Computed values

[DFT-r2SCAN] amorphous InGaZnO4 of low density (5.24 g/cm³), O atom (bonded to 2 In and 2 Zn; 3.36 Å from the defect) at an O vacancy holding one H (charge -1; as H on metal; the missing O was bonded to 1 In and 2 Zn; nearest metals In at 1.7 Å, Zn at 1.8 Å, Zn at 1.9 Å, Zn at 2.5 Å and Zn at 3.2 Å) (remark: not checked against measurements; a learned potential made the glass; metals trap two of the electrons, and in HSE06 such forms are almost never as stable as charge +1; without the cell's charged background, about 0.2 eV higher per unit of positive charge; with the core hole its sign may differ): initial-state O 1s binding-energy shift (relative to its element's mean in the defect-free film) = -0.28 eV, initial-state O 1s binding-energy shift (relative to the same atom without the defect) = -0.24 eV